First-principles data

crystal  space group  theory  remark  result
Fe1 Ir2 Ta1  I-4m2  DFT-PBEsol  not the ground state  cell volume per atom 13.9 A^3/atom
Mo2 Si2 Ti1 Zr1  I4mm  N12  -  cell volume per atom 16.0 A^3/atom
CsK4CuO2S  P4/mmm  DFT-r2SCAN  -  lowest zone-center optical phonon frequency (negative if imaginary) 46.40 1/cm
Cl3 Mo1  R-3c  DFT (LDA)  not the ground state; doubtful: a missing or small moment may come from starting with too little spin, or none  total magnetic moment per atom 0.00 Bohr magnetons per atom
Cu1 Ge1 Sn1  F-43m  DFT (LDA)  -  elastic constant C$_{11}$ 128.7 GPa; elastic constant C$_{12}$ 72.57 GPa; elastic constant C$_{44}$ 0.23 GPa
Hf1 Si4 Ti2 Zr1  Pm  AM05  -  cell volume per atom 15.7 A^3/atom
Ba1 S4 Sr3  Cmmm  DFT-r2SCAN  -  hole conductivity effective mass (directional harmonic mean) 0.583 m0
Pb1 S1 Se1  Pmn2$_1$  PET-OMat-S (machine-learned potential)  -  E$_f$ -0.28 eV/atom
Ac1 Cs1 S1 Se1  R3m  LAK  -  calculated lowest direct band-gap energy E$_{dir}$ 3.311 eV
K1 Li1 Nb2 O6  R3  DFT-PBEsol  -  ε$_∞$ (isotropic average) 5.242; n$_{avg}$ (long-wavelength limit, mean over directions) 2.289; double refraction (n$_e$ − n$_o$) -0.107
Mo3Cu  Cmmm  PET-OMAD-S (machine-learned potential)  -  E$_f$ 0.14 eV/atom
N6 Ti1 W1 Zr4  P4mm  OFR2  -  density of states within about 0.4 eV of the Fermi energy 0.442 states/eV per atom